Calculated properties

* bare amorphous Al<sub>2</sub>O<sub>3</sub> substrate, surface Al atom (bonded to 4 O, and to Cl of the adsorbate; 1.0 Å below the adsorbate-free surface's top heavy atom) beside intact adsorbed TiCl4, coverage = 0.90/nm2: r²SCAN on r²SCAN+rVV10 geometries (remark: one small patch, and a learned potential made the glass; at best metastable, as a reacted form is lower) ground-state Bader charge of Al 2.48 e, Q<sub>Bader</sub> of Al (final state, incl. core-hole charge) 2.85 e
* clean Al(111), surface Al atom (bonded to 6 Al, and to Cl and Ti of the adsorbate; 0.3 Å above the adsorbate-free surface's top heavy atom) beside the adsorbed product of the step TiCl4 → TiCl3* + Cl*, coverage = 0.91/nm2: r²SCAN on r²SCAN+rVV10 geometries (remark: the product may have lower forms) ground-state Bader charge of Al 0.50 e, Q<sub>Bader</sub> of Al (final state, incl. core-hole charge) -0.72 e
* rhombohedral perovskite LaAlO<sub>3</sub>, substitutional copper impurity at the aluminum site, charge +2, atom: Al with 6 O at 1.86 to 1.99 Å, 3.9 Å from the defect: r2SCAN (remark: the ground state's spin is unsure) ground-state Bader charge of Al 2.52 e, shift in the QTAIM atomic charge of Al from its value in the defect-free crystal 0.00 e
* amorphous HfO<sub>2</sub> layer between (110)-oriented tungsten electrodes with an additional 6.2 oxygen atoms per square nanometre, added Al atom (bonded to 1 O at 1.82 Å and 7 W at 2.65 to 3.05 Å; in the electrode's outer plane) at Al on W's site (in the electrode's outer plane) in a stack: r2SCAN (remark: one small model of the interface; the stack has a lower, rebuilt form) ground-state Bader charge of Al 1.84 e
* cubic Au [Fm-3m], aluminum on a lattice site: r2SCAN Bader charge on Al 1.81 e, local magnetic moment on Al 0 μB, relaxation volume -2.7 Å^3, closest Al-Au contact 2.86 Å
* AlAs, vacancy-hydrogen pair (V<sub>As</sub>–H<sub>i</sub>), charge 0, atom: Al with 3 As at 2.47 to 2.65 Å and 1 Al at 2.95 Å, 2.1 Å from the defect: r2SCAN (remark: the vacancy's electrons may be shared out unevenly) ground-state Bader charge of Al 1.32 e, shift in the QTAIM atomic charge of Al from its value in the defect-free crystal -0.67 e
* AlN(10-10) with 1 ML of OH on Al and 1 ML of H on N (1 ML = one per top-layer atom of that element), Al atom (bonded to 3 C, and to O of the surface) of intact adsorbed AlMe3, coverage = 1.08/nm2: r²SCAN on r²SCAN+rVV10 geometries (remark: the surface is metastable, as it has a lower form) ground-state Bader charge of Al 2.32 e, Q<sub>Bader</sub> of Al (final state, incl. core-hole charge) 2.43 e, screening electrons gained by the adsorbate with the core hole (Bader count, which overstates charge transfer) 0.14
* ZnSe, aluminum-vacancy pair (Al<sub>Zn</sub>–V<sub>Zn</sub>), charge -1, atom: Al with 4 Se at 2.35 to 2.43 Å, part of the defect: r2SCAN ground-state Bader charge of Al 2.16 e
* cubic Fe [Im-3m], (100) cleavage through a layer of substitutional Al on Fe sites, Al coverage 3.22 atoms nm⁻² or 1 per 4 primitive 1×1 cells, no net cell charge, cleavage through a 1.39 Å interlayer gap, Al on the relaxed free surface after separation: PBEsol Bader charge on Al 0.98 e, closest Al-Fe contact 2.481 Å, height of aluminum relative to the outermost substrate atom 0.15 Å, local magnetic moment on Al 0.06 μB
* β-Ga<sub>2</sub>O<sub>3</sub> [C2/m], aluminum-beryllium pair (Al<sub>Ga</sub>–Be<sub>Ga</sub>), charge -1, on the Ga site with 6 O at 1.94 to 2.07 Å and the Ga site with 4 O at 1.84 to 1.87 Å, atom: Al with 6 O at 1.87 to 1.99 Å, part of the defect: r2SCAN ground-state Bader charge of Al 2.53 e